Simulation summary

formula, space group, system, functional, remark, result
reaction Ta(N(CH3)2)* → Ta(CH3NCH2)* + H* on Al-terminated Al3Ta(110), -, -, rev-vdW-DF2, this method puts whole depositions too far uphill, "energy change of the surface reaction, each species adsorbed on its own 0.23 eV"
gaseous Si(vinyl)F3, -, name: trifluoro(vinyl)silane, ωB97X-D3(BJ), -, zero-point energy EZP 1.433 eV
Si(110):H (one H atop each top-layer Si atom) at an added H coverage of 3.2 per nm², -, "removal of one surface atom as SiH2(g), 1.25 nm² cell", RPBE//r2SCAN+rVV10, "not checked against measurements; a rebuilt layer, which a real surface needn't reach; an upper bound", "energy of removal at the most favourable site found, using surface ligands where any are needed 2.38 eV"
[VOF₅]3− in water, -, "octahedral, doublet", ωB97M-V/SMD//B3LYP-D4 with no outer waters, -, partial charge on V from IAO population analysis 1.55 e; average F ligand charge (IAO) -0.75 e; oxo oxygen partial charge from intrinsic atomic orbital analysis -0.78 e; spin population ρs(V) 1.05
hexagonal TaN, "P-6m2, hexagonal", "WC-type structure, in shear on (10-10) along [-12-10], other stresses relaxed", DFT-r2SCAN, -, "min. phonon freq. (24.5% shear strain, small-supercell q-points, excl. Γ acoustic modes, imaginary if < 0) 2.83 THz"
a-InGaZnO (In:Ga:Zn = 2:2:1), -, "O atom (bonded to 2 In and 1 Ga; 3.96 Å from the defect) at interstitial H (charge -1; as H on metal; nearest metals In at 1.8 Å, Ga at 2.7 Å, In at 2.9 Å, Ga at 3.3 Å and Ga at 3.7 Å)", DFT-r2SCAN, such values missed their lab check; a learned potential made the glass; usually not the lowest form at this charge; includes a lasting rearrangement of the glass, C_Q (e²qQ/h) of ¹⁷O 5.35 MHz; quadrupolar asymmetry parameter ηQ 0.62
"oxygen atom at a regular site near the amorphous SiO₂/amorphous InGaZnO₄ interface, structural model 2", -, "2.1 Å into the amorphous InGaZnO4 from interface 2, total charge +1, reaction: O-H → H on another O, sought towards the channel's middle", DFT-HSE06, one path at one site in one model; an end point may not be fully relaxed; the reactants have a lower arrangement; not checked against measurements, forward reaction barrier 0.67 eV; reaction energy -1.02 eV
N dangling bond (backed by three Ga) near the interface of SiO₂ on the polar faces of GaN, -, "0.8 Å into the GaN from interface 2, the N face, (000-1), of GaN against SiO2, total charge 0, reaction: N• + H2 → N-H + H", DFT-HSE06, one path at one site in one model; not checked against measurements, transition-state energy relative to the isolated neutral dangling bond and gas-phase H₂ 0.71 eV; formation energy of the final state from the neutral dangling bond and gas-phase H₂ -0.05 eV; total-energy change from separated reactants to separated products -0.38 eV
rhombohedral Pt₂Te₃, "R-3m, rhombohedral", r2SCAN structure, r2SCAN + spin-orbit coupling, "without dispersion, so weakly bound layers or chains may lie too far apart", "ρ₀λ product along a (constant mean free path approximation) 23.7 ×10⁻¹⁶ Ω m²; (ρ₀λ)_c, constant mean free path 107 ×10⁻¹⁶ Ω m²; resistivity-mean free path product ρλ in the constant-λ approximation (from the orientationally averaged conductivity) 32.0 ×10⁻¹⁶ Ω m²"
polar o-ZrO₂ with 6.25% of the cations replaced by Sc and 1.56% of the O sites left vacant as compensation, -, "(111) film at +2% biaxial strain, one quasi-random Zr30Sc2O63 cell, single domain, axis 1 the long one and 3 along the polarization as counted from fluorite", DFT-PBEsol, not checked against measurements, elastic stiffness C11 286 GPa; elastic stiffness C22 353 GPa; elastic stiffness C33 359 GPa; elastic stiffness C23 113 GPa; elastic stiffness C13 82 GPa; elastic stiffness C12 106 GPa
CH₂NH₂* → CHNH₂* + H* on Rh(111), -, -, RPBE//rev-vdW-DF2, not checked against measurements, "energy change of the surface reaction, each species adsorbed on its own 0.03 eV"
dissociative attachment process e + ReO₂F → F + ReO₂⁻ in the gas phase, -, -, CCSD(T)//ωB97X-D3(BJ), not checked against measurements; some of this molecule's thresholds have a large triples correction, thermochemical threshold at 0 K 3.57 eV
InGaZnO₄ glass, -, "one H2 molecule, at one cell's lowest site, centred 2.04 Å from the nearest atom of the undisturbed glass, closest contact H to O 1.99 Å, at rest", r2SCAN+rVV10, "a learned potential made the glass; bonds of the glass change; for the intact gas, which may also react with the glass", maximum guest harmonic frequency in the frozen-host approximation 3980 cm-1; 2nd highest harmonic frequency of the guest (host atoms fixed) 910 cm-1; 3rd highest harmonic frequency of the guest (host atoms fixed) 730 cm-1; rigid-host harmonic frequency ω of guest mode 4 (in descending order of frequency) 680 cm-1; rigid-host harmonic frequency ω of guest mode 5 (in descending order of frequency) 540 cm-1; rigid-host harmonic frequency ω of guest mode 6 (in descending order of frequency) 330 cm-1
hydrogenated amorphous SiCN with 21 atomic percent hydrogen (simulated as Si₄₆N₃₂C₂₆H₂₈), -, "reaction Si-C + NH3 → Si-NH2 + H-C of one molecule with one Si-C bond, at one 1.88 Å bond picked as typical, with the attacked Si bonded to 2 N and 2 C, and the leaving C to 1 H and 3 Si at angles of 109°, 114° and 116° to the bond", PBE0-D3(BJ) on r2SCAN+rVV10 geometries, not checked against measurements; the glass is a bond-switching model; this glass's gap and easiest reactions may be those of defects, pre-reactive complex energy relative to the separated reactants (free molecule and empty glass) -0.62 eV
gas-phase dissociative ionization e⁻ + ZnH(OMe) → ZnH + OCH3⁺ (rearranged) + 2 e⁻, -, -, CCSD(T)//ωB97X-D3(BJ), not checked against measurements, thermochemical threshold at 0 K 11.03 eV
"fluorinated wurtzite ZnO(0001), with 5.6 bridging F per nm²", -, "etch step *ZnF + HF(g) → *ZnF-F + H (on 1 O) (HF splitting its H-F bond), at a site with one O that starts bonded to Zn at 1.93, Zn at 1.93, Zn at 1.93 and Zn at 1.98 Å, 1.08 nm² cell", r2SCAN+rVV10, not checked against measurements; a barrierless path may exist; the polar slab has an unscreened field, E_act (adsorbed reactants → TS) 1.16 eV; ETS (relative to separated reactants) 0.14 eV; Ea (reverse) 0.52 eV
"hydroxylated monoclinic HfO2(-111), with 2.3 terminal OH and 2.3 bridging OH per nm²", -, "C atom (in C6H18HfN3O3; bonded to 3 H and N; one of 5 alike) of the adsorbed product of the step O-Hf(NMe2)3* + O3 → O-Hf(NMe2)2(NMeCH2-OOOH)* (earlier: Hf(NMe2)4 binds at O-H and loses NMe2 as HNMe2), coverage 0.76 per nm²", r2SCAN on r2SCAN+rVV10 geometries, the product may have lower forms, ground-state Bader charge of C 0.33 e; atoms-in-molecules (AIM) charge on C with the core vacancy present and its charge counted -0.78 e; extra electrons in the adsorbate's Bader volumes with the core hole relative to the ground state (overestimate of charge transfer) 0.16; CLS_max − CLS_min for C 1s over like atoms (initial state) 0.56 eV
gaseous tris(diethylamido)gallium (Ga(NEt2)3), -, "N atom (bonded to 2 C and Ga; one of 3 alike), isolated molecule", RPBE ΔSCF on r2SCAN+rVV10 geometries, "its lab check passed, but lacked some of these elements", "N 1s CEBE (vs. vacuum, calibrated to one measured line) 403.04 eV; N 1s binding energy shift relative to N bonded to 3 H in gas-phase NH₃ -2.48 eV"
the gas-phase dissociative electron attachment e⁻ + GaH(NMe2) → GaH + NMe2⁻, -, -, CCSD(T)//ωB97X-D3(BJ), not checked against measurements, thermochemical threshold at 0 K 1.18 eV
a-InGaZnO (In:Ga:Zn = 2:1:1), -, "In atom (neighbours O at 2.11, 2.15, 2.21, 2.21 and 2.22 Å; nearest metal Ga at 3.13 Å; 2.25 Å from the defect) at an O vacancy (charge +1; the missing O was bonded to 3 In and 1 Zn; nearest metals In at 2.0 Å, Zn at 2.1 Å, In at 2.3 Å, In at 2.3 Å and In at 3.7 Å)", LAK on r2SCAN geometries, not checked against measurements; a learned potential made the glass; it may ionize in a larger cell; the isotropic part lacks core polarization; this form is never the stable one in HSE06, isotropic hyperfine constant A_iso of ¹¹⁵In 529 MHz; ¹¹⁵In hyperfine interaction along the principal axis of weakest coupling 508 MHz; ¹¹⁵In HFCC (intermediate-magnitude principal component) 510 MHz; principal value of A(¹¹⁵In) with the largest magnitude 569 MHz
NiAl, Pm-3m, "O trapped at a vacancy of Ni, O next to 4 Al and 1 Ni", DFT-r2SCAN, "rough, from a coarse k-mesh", Ω_rel 0.7 Å3
amorphous In-Ga-Zn oxide (In:Ga:Zn = 2:1:3), -, "Ga atom (bonded to 4 O; 3.21 Å from the defect) at an O vacancy holding two H (charge 0; as two H on metals; the missing O was bonded to 1 In, 1 Ga and 2 Zn; nearest metals Ga at 1.9 Å, Zn at 2.1 Å, Zn at 2.1 Å, In at 2.4 Å and Zn at 3.3 Å)", HSE06 on r2SCAN geometries, such values missed their lab check; a learned potential made the glass, ⁷¹Ga quadrupole coupling C_Q (eQV_zz/h) 10.2 MHz
α-GaN, -, "N-on-Ga antisite (NGa), charge +2, Cs symmetry, local vibrational mode: the 2nd highest of 7", HSE06 at r2SCAN's lattice, -, ν_harm 975 cm-1
β-SiC, -, "Si monovacancy (VSi), 3C polytype, charge +1, spin 1/2, about C2v symmetry, nucleus: C with 4 Si at 1.88 to 1.89 Å, 2.93 Å from the atom with the most spin, mean of 2 alike", r2SCAN on HSE06 geometries, "a lower, rearranged state exists; the state is in doubt; may be spin-contaminated", net unpaired spin inside the atomic Voronoi polyhedron 0.042 electrons
diamond-cubic Ge, Fd-3m, Hf on Ge's site, DFT-HSE06, a further charge may be stable; this method missed its lab check, only stable charge state q 0.00 e
amorphous SiO2 with one OH group to six Si (modelled as Si36O75H6), -, "reaction Si-O + HF → Si-F + H-O of one molecule with one Si-O bond, at one 1.61 Å bond picked for a low transition state, with the attacked Si bonded to 4 O, and the leaving O to 2 Si at an angle of 130° to the bond", r2SCAN+rVV10, this method missed its lab check on reaction energies; the glass is a bond-switching model; the attacked bond doesn't fully break, reaction energy relative to the gas-phase molecule and the pristine glass (negative = exothermic) 0.16 eV
gas-phase dissociative electron attachment e⁻ + TaO(OMe)2 → TaO(OMe) + OCH3⁻, -, -, PBE0-D3(BJ)//ωB97X-D3(BJ), not checked against measurements, thermochemical threshold at 0 K 3.55 eV
gas-phase ion-pair formation e⁻ + CH3CO → CH2=C=O⁺ + H⁻ + e⁻, -, parent molecule: acetyl radical, ωB97M-V//ωB97X-D3(BJ), not checked against measurements, thermochemical threshold at 0 K 10.54 eV
bixbyite In2O3, Ia-3, "vacancy of In, on the In site with 6 O neighbours at a mean 2.19 Å, net spin 3 μB at charge +2 and 2 μB at charge +1", DFT-r2SCAN, the same atoms are lower as another defect; the spin is unsure; one charge would lose its carrier to a band; such values missed their lab check, "effective vibrational energy ħΩ of the charge +2 state along the +2/+1 configuration coordinate 19 meV; Franck–Condon energy EFC in final charge state +1, from the ground-state geometry of initial charge state +2 0.50 eV; Huang–Rhys factor in charge state +1, starting from the geometry of charge state +2 14; effective vibrational energy ħΩ of the charge +1 state along the +2/+1 configuration coordinate 24 meV; free-to-bound emission linewidth at 0 K (electron capture in charge state +2) 0.37 eV"
OH-terminated a-MoO₃ (4.1 OH/nm²) as a model for molybdenum native oxide, -, "reaction Hf(NMe2)4 → Hf(NMe2)3* + NMe2* (Hf(NMe2)4 = tetrakis(dimethylamido)hafnium) at a full inhibitor layer of butanethiol (bound by BuSH + OH* → C4H9S* + H2O; 4.1 per nm²), less one molecule per cell,, 1.46 nm² cell, gas at 10 Pa", transition-state theory on optB88-vdW//r2SCAN+rVV10, "not checked against measurements; from a constrained structure, not a true saddle; one patch of a glass that a learned potential made; with estimated vibrations", log10[k(250 °C)/s⁻¹] for the adsorbed precursor state reacting 4.6
gaseous Si(NMe2)4, -, name: tetrakis(dimethylamino)silane, binary-encounter-Bethe (BEB) theory on Hartree-Fock orbitals with an ωB97M-V threshold, not checked against measurements, total electron-impact ionization cross section at 50 eV 31.2 Å²; total electron-impact ionization cross section at 70 eV 33.4 Å²; total electron-impact ionization cross section at 100 eV 32.7 Å²; total electron-impact ionization cross section at 200 eV 26.1 Å²; total electron-impact ionization cross section at 500 eV 15.3 Å²; total electron-impact ionization cross section at 1000 eV 9.30 Å²
gas-phase reaction SiH3(OSiMe3) → SiH3 + OSiMe3, -, -, a collision-limit estimate on r2SCAN-D4//PBE0-D3(BJ), not checked against measurements, upper bound on log10(k∞/s⁻¹) at 200 °C -36.9; upper bound on log10(k∞/s⁻¹) at 300 °C -27.2; upper bound on log10(k∞/s⁻¹) at 400 °C -20.3